Relaxed structures from a DFT study of randomly placed Pd atoms on Co sites in CoSi2 (Fm-3m); 12.1 per 100 lattice sites, or 36% of the Co sites

They can include metastable forms, forms that only their symmetry keeps from distorting, and reference structures, such as a clean host or a free molecule. Many lattices were held, and may come from another functional. Learned potentials proposed many of the starting structures, and made any amorphous part.

A periodic cell (44 Co, 25 Pd and 138 Si atoms), relaxed in PBEsol with the lattice free:
207
Lattice="5.4862 -8.2404 8.1498 -10.9259 -8.2024 -2.7096 8.21 -8.2235 -10.8365" pbc="T T T"
Si -1.279 -15.269 -12.178
Pd -2.639 -13.685 -10.865
Co 2.72 -13.71 -10.856
Co 0.067 -16.459 -10.808
Co 5.454 -10.991 -10.834
Si 4.024 -15.122 -9.57
Si 1.337 -12.407 -9.56
Si 4.097 -12.365 -9.624
Si 4.089 -9.601 -9.616
Si -1.296 -17.777 -9.488
Si 1.436 -17.764 -9.5
Si 1.412 -15.08 -9.483
Si -1.187 -12.308 -9.46
Si 6.926 -9.695 -9.514
Si -3.942 -15.146 -9.395
Si -1.23 -15.147 -9.42
Co 0.091 -19.104 -8.153
Co 2.781 -16.437 -8.152
Co -2.642 -16.458 -8.094
Pd -5.454 -13.689 -8.123
Co 0.053 -13.717 -8.122
Pd 5.482 -13.711 -8.113
Pd 2.72 -10.962 -8.124
Pd -2.712 -10.915 -8.103
Co 8.23 -10.939 -8.113
Pd 5.483 -8.234 -8.134
Si 1.377 -15.138 -6.862
Si 1.435 -20.351 -6.779
Si 4.145 -20.38 -6.762
Si 1.456 -17.765 -6.802
Si 4.118 -17.795 -6.792
Si -1.221 -17.743 -6.837
Si -4.06 -15.213 -6.751
Si -1.237 -15.132 -6.821
Si -1.215 -12.317 -6.77
Si 6.858 -12.169 -6.761
Si 9.612 -12.157 -6.769
Si 3.952 -6.844 -6.793
Si 4.115 -15.247 -6.743
Si 6.752 -15.194 -6.652
Si 1.263 -12.326 -6.741
Si -6.748 -12.19 -6.661
Si 4.206 -12.228 -6.667
Si 6.956 -9.63 -6.691
Si -4.172 -9.499 -6.673
Si -1.312 -9.506 -6.685
Si 1.286 -9.523 -6.731
Si -4.171 -12.19 -6.638
Si 4.126 -9.593 -6.629
Co 0.11 -16.46 -5.46
Co 2.785 -19.106 -5.425
Co 5.465 -16.511 -5.362
Pd -2.71 -13.683 -5.41
Pd 2.766 -13.705 -5.377
Pd 8.202 -13.681 -5.382
Co -0.005 -10.904 -5.389
Co 5.513 -10.908 -5.367
Co -2.784 -8.215 -5.386
Co 2.736 -8.244 -5.447
Co -5.479 -10.873 -5.332
Si -1.225 -15.157 -4.177
Si 1.455 -20.387 -4.08
Si 4.153 -20.36 -4.074
Si -1.152 -17.794 -4.094
Si 1.448 -17.802 -4.085
Si 1.385 -12.157 -4.062
Si 9.725 -12.235 -4.134
Si -1.49 -9.622 -4.105
Si 1.455 -9.623 -4.12
Si 4.124 -9.581 -4.052
Si 6.813 -9.534 -4.089
Si 4.113 -7.024 -4.066
Si 1.44 -6.937 -4.14
Si 1.396 -4.132 -4.086
Si 6.924 -20.509 -3.98
Si 6.837 -17.857 -4.047
Si 9.485 -17.949 -3.988
Si 4.135 -17.817 -4.029
Si 12.48 -15.255 -3.971
Si 1.433 -15.24 -4.045
Si 4.163 -15.181 -3.981
Si 6.757 -15.177 -3.969
Si 9.49 -15.201 -3.967
Si -4.225 -15.045 -4.049
Si 4.184 -12.252 -3.986
Si 6.695 -12.341 -4.02
Si -4.175 -12.23 -3.97
Si -1.373 -12.156 -4.028
Si -9.421 -9.576 -3.998
Si -6.835 -9.553 -4.012
Si -4.126 -9.54 -4.008
Si -4.157 -6.846 -4.04
Si -1.56 -6.848 -4.038
Si -6.753 -12.228 -3.949
Co 0.061 -19.154 -2.738
Co 5.515 -19.182 -2.685
Co 2.767 -16.496 -2.681
Co 8.16 -16.493 -2.691
Pd -2.696 -16.421 -2.717
Co -5.448 -13.671 -2.68
Pd 0.028 -13.694 -2.698
Co 5.447 -13.738 -2.692
Pd 11.026 -13.747 -2.703
Pd 8.23 -10.959 -2.69
Co -8.156 -10.942 -2.66
Co -2.794 -10.939 -2.696
Co 2.8 -10.905 -2.736
Co -5.489 -8.2 -2.7
Pd -0.027 -8.231 -2.688
Co 5.46 -8.239 -2.701
Co -2.809 -5.475 -2.696
Pd 2.792 -5.506 -2.66
Si 1.351 -20.47 -1.426
Si -1.178 -17.783 -1.357
Si 1.356 -17.765 -1.386
Si 4.198 -17.773 -1.406
Si 6.78 -17.768 -1.383
Si 4.169 -15.158 -1.387
Si 12.476 -15.227 -1.405
Si 4.158 -12.27 -1.421
Si -6.722 -12.217 -1.388
Si 1.489 -12.215 -1.432
Si -1.567 -9.573 -1.352
Si 1.537 -9.567 -1.356
Si 4.117 -9.581 -1.353
Si 6.695 -9.605 -1.355
Si -4.149 -9.547 -1.368
Si -4.148 -6.843 -1.373
Si -4.139 -4.13 -1.374
Si 1.394 -15.231 -1.332
Si 6.805 -15.098 -1.348
Si 9.422 -15.113 -1.347
Si -4.136 -14.971 -1.289
Si 6.762 -12.422 -1.319
Si 9.598 -12.364 -1.255
Si -4.108 -12.309 -1.325
Si -1.542 -12.319 -1.348
Si -9.487 -9.619 -1.299
Si -6.8 -9.572 -1.332
Si -6.769 -6.919 -1.29
Si 4.18 -6.931 -1.265
Si -1.485 -6.773 -1.321
Si -1.471 -4.189 -1.3
Si -1.345 -15.06 -1.166
Si 1.372 -6.864 -1.219
Si 1.391 -4.106 -1.192
Co 5.476 -16.46 0.014
Co -2.739 -13.69 0.041
Pd 2.732 -13.71 0.01
Co 8.18 -13.722 -0.021
Co 5.438 -10.969 -0.021
Co -5.414 -10.91 -0.01
Pd -0.021 -10.944 -0.001
Co -2.8 -8.186 -0.031
Co 2.787 -8.227 0.029
Co -0.021 -5.473 0.008
Co 0.091 -0.13 0.021
Co 0.03 -16.443 0.055
Si 9.599 -12.354 1.217
Si 6.82 -12.337 1.214
Si -1.394 -6.868 1.213
Si 6.896 -15.167 1.279
Si -3.987 -15.136 1.306
Si -4.027 -12.219 1.288
Si -6.756 -12.134 1.343
Si -1.567 -9.573 1.325
Si 4.113 -9.6 1.339
Si 6.714 -9.609 1.321
Si 1.373 -6.851 1.256
Si 4.198 -6.915 1.302
Si -1.303 -4.044 1.313
Si 1.314 -4.033 1.329
Si 4.062 -15.242 1.362
Si -1.353 -15.061 1.395
Si -1.425 -12.401 1.448
Si 4.098 -12.196 1.356
Si -4.113 -9.566 1.35
Si 1.534 -9.607 1.36
Si -1.268 -17.729 1.466
Si 1.308 -15.13 1.472
Si 1.339 -12.345 1.516
Co -2.687 -16.454 2.722
Pd -5.419 -13.694 2.729
Co -0.012 -13.715 2.748
Pd 5.447 -13.75 2.699
Co 2.738 -10.986 2.725
Pd 8.254 -10.95 2.676
Co -2.734 -10.936 2.708
Pd -0.028 -8.279 2.697
Co 5.504 -8.252 2.677
Pd 2.775 -5.452 2.707
Si 4.142 -9.639 3.915
Si -1.277 -15.156 4.034
Si -1.311 -12.274 4.015
Si 4.207 -6.957 3.989
Si -4.046 -15.252 4.083
Si 1.336 -12.378 4.113
Si 3.931 -12.369 4.1
Si 1.343 -9.791 4.087
Si 6.865 -9.476 4.074
Si 1.387 -6.884 4.078
Si -1.445 -9.695 4.173
Pd -2.725 -13.709 5.437
Co -0.016 -11.003 5.446
Pd 5.492 -11 5.449
Pd 2.763 -8.319 5.458
Si 4.132 -9.681 6.951

A periodic cell (44 Co, 25 Pd and 138 Si atoms), relaxed in PBEsol with the lattice free:
207
Lattice="8.1902 8.2481 -5.4418 -10.9038 8.2393 -2.7097 -0.0104 8.2301 13.562" pbc="T T T"
Si -1.438 15.049 -6.856
Si -4.065 15.094 -6.82
Co -2.715 13.729 -5.459
Pd 0.01 10.986 -5.444
Si 6.781 9.537 -4.156
Si 4.021 12.264 -4.167
Si -4.113 15.02 -4.181
Si -1.5 9.64 -4.065
Si 1.524 9.603 -4.093
Si 4.094 9.578 -4.117
Si -4.026 9.732 -4.128
Si -6.763 9.783 -4.093
Si -4.047 12.39 -4.088
Si -1.342 14.952 -4.085
Si -6.685 12.326 -4.003
Si -1.417 12.416 -4.02
Si 1.436 12.424 -4.02
Si 1.442 15.019 -4.005
Co 5.462 8.211 -2.785
Co 2.739 10.991 -2.751
Pd 2.785 5.476 -2.727
Pd -5.415 8.259 -2.729
Pd -0.015 8.267 -2.717
Co -8.121 10.976 -2.684
Co -2.723 11.043 -2.726
Co -5.388 13.729 -2.713
Co 0.026 13.712 -2.726
Pd -2.738 16.451 -2.706
Si 4.107 9.609 -1.547
Si 6.802 9.557 -1.55
Si -1.554 4.083 -1.352
Si -6.797 6.747 -1.363
Si -1.524 6.89 -1.368
Si 4.264 6.873 -1.364
Si -9.601 9.604 -1.436
Si 1.367 9.795 -1.368
Si -6.687 12.319 -1.426
Si -4.03 12.378 -1.373
Si -1.35 12.375 -1.378
Si 1.347 12.381 -1.378
Si 3.94 12.374 -1.385
Si 1.366 15.078 -1.383
Si 1.464 4.046 -1.27
Si -4.075 4.166 -1.304
Si -4.056 6.814 -1.289
Si 1.366 6.862 -1.34
Si -6.768 9.748 -1.335
Si -4.007 9.726 -1.328
Si -1.436 9.737 -1.312
Si -4.079 14.993 -1.277
Si -1.273 14.994 -1.302
Si -6.611 15.101 -1.349
Si -4.053 17.849 -1.194
Si -1.354 17.831 -1.217
Co -2.799 2.669 -0.033
Co -5.439 5.488 0.007
Pd -0.076 5.468 0.04
Pd -8.153 8.217 -0.008
Co -2.748 8.296 -0.036
Pd 2.762 8.28 0.03
Co -5.383 11.004 -0.021
Co -0.013 11.029 -0.031
Pd 5.475 10.978 -0.012
Co -2.676 13.713 0.002
Co 2.705 13.751 -0.032
Co 0.007 16.419 -0.022
Co -5.363 16.438 0.066
Co -2.707 19.233 0.057
Si -9.652 12.249 1.226
Si -1.448 3.898 1.307
Si 1.359 3.943 1.336
Si -4.159 6.963 1.268
Si -9.646 9.634 1.257
Si -6.635 9.612 1.332
Si -4.068 9.61 1.332
Si -1.387 9.671 1.303
Si -6.709 12.288 1.262
Si -3.969 12.295 1.254
Si -1.341 12.365 1.314
Si 1.293 12.448 1.259
Si 4.083 12.538 1.335
Si -3.925 15.141 1.31
Si -1.318 15.076 1.334
Si 1.36 15.068 1.339
Si 4.043 15.115 1.34
Si 1.364 17.644 1.348
Si -1.368 17.759 1.304
Si 1.234 6.992 1.432
Si -1.421 7.078 1.351
Si 1.191 9.682 1.353
Si -6.801 15.218 1.364
Si -3.972 17.781 1.351
Si -1.42 20.65 1.351
Si 4.228 9.53 1.476
Si 6.809 12.364 1.509
Co -0.05 2.655 2.602
Co -2.712 10.955 2.645
Pd -2.757 5.507 2.669
Pd 2.713 5.509 2.673
Co -5.449 8.221 2.686
Co -0.067 8.324 2.725
Pd -8.201 10.965 2.699
Pd 2.742 11.015 2.721
Pd -5.419 13.743 2.714
Co 0.008 13.738 2.674
Co 5.445 13.776 2.713
Co 2.718 16.405 2.714
Co -2.63 16.483 2.694
Pd 0.026 19.207 2.714
Co -2.726 21.981 2.725
Si -1.323 4.009 3.934
Si -1.357 12.36 3.872
Si -4.048 9.54 3.952
Si -1.477 9.597 4.017
Si -3.996 12.232 3.977
Si 6.88 12.46 4.035
Si -1.26 15.142 3.987
Si -3.953 15.209 3.985
Si -6.926 17.894 4.049
Si -3.904 17.882 4.047
Si -4.195 6.928 4.131
Si -1.427 7.035 4.071
Si 1.32 7.023 4.061
Si -6.828 9.414 4.059
Si 1.339 9.537 4.07
Si 4.124 9.489 4.085
Si -6.901 12.426 4.143
Si 1.359 12.529 4.069
Si 4.09 12.555 4.087
Si -6.941 15.118 4.079
Si 1.36 15.083 4.054
Si 4.069 15.113 4.076
Si 6.739 15.051 4.144
Si 1.356 17.646 4.073
Si -1.368 17.778 4.144
Si -4.003 20.676 4.141
Si -1.417 20.656 4.119
Si -9.569 12.347 4.229
Pd -0.033 5.485 5.407
Co 2.712 8.245 5.419
Co -2.809 8.265 5.426
Pd -5.47 10.936 5.432
Pd -0.037 11.017 5.44
Pd 5.479 11.017 5.408
Pd -2.714 13.712 5.441
Co 2.711 13.785 5.436
Co -0.014 16.415 5.435
Co 5.427 16.431 5.424
Pd -5.438 16.519 5.418
Co -2.687 19.23 5.429
Pd 2.702 19.193 5.421
Co -0.022 21.991 5.402
Co -8.208 13.74 5.458
Si -1.42 17.764 6.721
Si -1.422 20.664 6.715
Si -1.555 6.888 6.775
Si 1.451 6.865 6.784
Si -1.562 9.636 6.782
Si 1.477 9.654 6.769
Si -6.82 12.473 6.802
Si 1.412 12.477 6.81
Si 4.052 12.492 6.809
Si -9.579 14.978 6.813
Si -6.796 14.99 6.781
Si 1.35 15.077 6.767
Si 4.098 15.093 6.762
Si 6.806 15.101 6.767
Si 1.356 17.654 6.777
Si 4.116 17.717 6.813
Si -4.002 17.958 6.846
Si -6.784 18.06 6.767
Si -4.064 20.623 6.766
Si 1.345 20.728 6.778
Si -4.099 9.517 6.886
Si -4.109 12.326 6.929
Si -4.082 15.123 6.916
Si -1.302 15.165 6.855
Si -1.399 12.337 6.964
Pd -0.034 8.256 8.132
Co 2.758 11.071 8.085
Co 5.494 13.743 8.102
Co 2.734 16.421 8.121
Pd -8.159 16.507 8.116
Co -2.738 16.489 8.149
Co 8.166 16.454 8.105
Co -5.408 19.287 8.12
Co -2.797 10.962 8.208
Co -5.445 13.733 8.157
Co -0.041 13.732 8.16
Si 1.448 9.734 9.387
Si 1.353 12.373 9.359
Si 4.217 12.355 9.395
Si 1.362 15.092 9.353
Si 4.183 15.144 9.376
Si -4.088 9.482 9.468
Si -1.545 9.589 9.539
Si -4.073 12.412 9.49
Si -1.46 12.414 9.48
Si -6.828 12.483 9.513
Si -9.623 15.048 9.543
Si -6.829 14.995 9.5
Si -4.03 15.045 9.451
Si -1.452 15.046 9.451
Pd -0.028 10.978 10.871
Co -2.772 13.725 10.86
Si -1.464 9.487 12.258
Si 1.363 9.582 12.342

A periodic cell (44 Co, 25 Pd and 138 Si atoms), relaxed in PBEsol with the lattice free:
207
Lattice="10.8979 -2.7252 8.1761 2.7408 13.7049 0.0049 -5.4637 2.7423 13.6524" pbc="T T T"
Si 1.381 4.132 1.326
Si 1.454 1.46 1.424
Si 1.296 6.77 1.391
Si 1.356 9.573 1.462
Si 4.097 12.356 1.549
Co 0.048 2.811 2.689
Co 2.749 5.46 2.672
Co 2.726 0.031 2.765
Co 2.753 10.933 2.802
Si 1.39 6.82 3.936
Si 4.081 6.85 3.918
Si -1.25 1.476 4.004
Si 1.448 1.467 4.039
Si 4.045 4.042 3.987
Si 1.469 4.067 4.004
Si 6.741 6.931 4
Si 1.289 9.621 4.049
Si 6.799 9.671 4.029
Si 4.108 1.39 4.071
Si 4.197 9.651 4.07
Si 1.378 12.186 4.13
Si 4.196 12.275 4.077
Si 6.853 12.384 4.099
Co 5.473 0.066 5.42
Co 2.777 2.765 5.441
Pd 0.015 5.45 5.45
Co -0.053 10.961 5.442
Co 5.542 10.963 5.443
Co 8.131 2.778 5.481
Pd 5.426 5.489 5.456
Pd 2.757 8.212 5.451
Pd 8.206 8.181 5.461
Pd 2.76 13.709 5.49
Si 1.281 9.665 6.747
Si 6.866 12.414 6.708
Si 6.823 -1.132 6.806
Si 1.572 1.375 6.801
Si 4.167 1.412 6.769
Si 6.787 1.453 6.798
Si 1.54 4.101 6.841
Si 9.528 4.12 6.847
Si 4.253 9.598 6.822
Si 1.175 12.333 6.819
Si 4.305 12.332 6.805
Si -1.496 1.268 6.93
Si 9.463 1.519 6.882
Si 4.061 4.061 6.896
Si 6.878 4.08 6.904
Si -1.463 4.177 6.935
Si 9.621 6.731 6.918
Si -1.429 6.774 6.933
Si 1.455 6.769 6.934
Si 9.681 9.438 6.921
Si 6.743 9.579 6.851
Si 4.111 6.845 7.01
Si 6.828 6.835 6.989
Co 2.851 -0.01 8.134
Co 8.159 0.156 8.194
Pd 0.009 2.726 8.207
Co 5.462 2.788 8.178
Co 10.896 2.771 8.176
Co 8.188 5.47 8.203
Co 10.967 8.101 8.216
Pd -0.002 8.225 8.247
Co 5.469 8.215 8.227
Pd 2.756 10.995 8.18
Pd 8.268 10.956 8.174
Pd 13.613 10.987 8.209
Co -0.105 13.648 8.217
Co 2.76 5.478 8.257
Si 4.141 1.417 9.392
Si 6.904 -1.214 9.477
Si 9.546 -1.131 9.536
Si 1.505 1.269 9.453
Si -1.558 1.356 9.549
Si 6.865 1.526 9.487
Si 9.559 1.473 9.526
Si 9.544 4.131 9.52
Si 4.2 4.197 9.51
Si 6.818 4.162 9.537
Si 9.539 6.784 9.549
Si -1.432 12.289 9.549
Si 4.284 12.328 9.517
Si 6.786 12.312 9.542
Si 1.338 4.277 9.588
Si 6.834 6.828 9.563
Si 4.107 6.868 9.594
Si 9.583 9.379 9.554
Si 12.301 9.403 9.559
Si 4.154 9.504 9.614
Si 6.811 9.494 9.597
Si -1.466 9.644 9.629
Si 1.175 12.303 9.551
Si -1.412 4.182 9.663
Si -1.424 6.813 9.682
Si 1.444 6.799 9.673
Si 1.395 9.604 9.698
Co -2.756 2.754 10.905
Pd 2.731 2.791 10.924
Co 8.168 2.803 10.878
Co 5.461 5.518 10.897
Co 10.919 5.476 10.895
Co 2.738 8.22 10.935
Co 8.196 8.175 10.879
Co -0.047 10.916 10.907
Co 5.514 10.907 10.872
Pd 10.936 10.951 10.883
Pd 2.73 13.695 10.889
Pd 5.444 0.047 10.963
Co -0.033 5.51 10.952
Co -2.733 8.225 10.956
Si 9.525 1.408 12.101
Si 9.54 4.138 12.114
Si -1.381 12.313 12.143
Si -1.397 15.088 12.143
Si 6.76 4.141 12.174
Si 4.078 6.855 12.245
Si 6.76 6.914 12.183
Si 9.597 6.893 12.178
Si -1.314 9.49 12.229
Si 1.285 9.487 12.237
Si 4.179 9.51 12.195
Si 6.832 9.516 12.244
Si 1.258 12.242 12.205
Si 4.198 12.22 12.184
Si -1.38 1.556 12.292
Si 6.811 1.613 12.279
Si -3.966 4.137 12.306
Si -1.381 4.164 12.307
Si 4.142 4.262 12.32
Si -1.377 6.849 12.314
Si 1.345 6.871 12.277
Si 9.449 9.498 12.309
Si 6.824 12.145 12.287
Si 1.25 1.5 12.382
Si 4.179 1.532 12.397
Si 1.262 4.214 12.358
Si -4.028 6.931 12.38
Si 9.448 12.187 12.365
Pd 8.107 0.024 13.635
Co 2.685 5.514 13.6
Pd 8.196 5.501 13.635
Co -0.025 8.192 13.635
Co 5.469 8.21 13.587
Co 8.133 10.842 13.645
Pd -2.709 10.933 13.648
Pd 2.734 10.929 13.635
Co -0.059 2.818 13.676
Co 5.464 2.897 13.674
Co -2.73 5.497 13.656
Pd -0.014 13.747 13.655
Pd 5.471 13.723 13.672
Si 4.065 6.866 14.81
Si 3.955 4.156 14.939
Si 1.255 6.769 14.917
Si 4.051 1.611 14.999
Si 6.772 1.558 15.024
Si -1.397 4.144 15.035
Si 1.304 4.176 14.985
Si -1.383 6.834 14.984
Si 6.799 6.993 15.001
Si 9.51 7.012 15.038
Si -1.317 9.496 15.034
Si 6.804 9.54 15.011
Si 1.202 9.583 14.976
Si 4.24 9.55 14.98
Si 9.467 9.553 15.026
Si 6.8 12.128 14.999
Si 9.463 12.152 14.997
Si 1.257 1.491 15.061
Si 6.812 4.075 15.064
Si -1.39 12.342 15.143
Si 4.084 12.337 15.135
Si 1.373 12.362 15.13
Si 1.407 15.197 15.102
Pd 5.388 0.02 16.335
Co 2.638 2.841 16.33
Co -0.037 5.487 16.345
Pd 2.699 8.193 16.339
Co -0.012 10.99 16.349
Co 8.152 2.769 16.442
Pd 5.403 5.538 16.396
Co 8.133 8.228 16.404
Co 5.447 10.903 16.375
Co 2.729 13.75 16.382
Si 3.946 1.509 17.634
Si 4.091 12.338 17.622
Si 6.89 1.384 17.744
Si 1.271 1.493 17.664
Si 1.301 4.162 17.726
Si 3.873 4.176 17.74
Si 1.31 6.715 17.728
Si 4.225 9.544 17.743
Si 6.807 9.557 17.744
Si 6.793 12.171 17.72
Si 6.925 4.174 17.768
Si 6.859 6.923 17.83
Si 9.529 12.276 17.784
Si 4.046 6.875 17.922
Pd 5.415 2.813 19.105
Co 5.447 8.206 19.132
Co 8.151 10.939 19.08
Pd 5.449 13.721 19.121
Si 6.735 6.79 20.422
Si 6.763 9.592 20.386
Si 6.823 12.156 20.495
Si 3.978 1.531 20.568
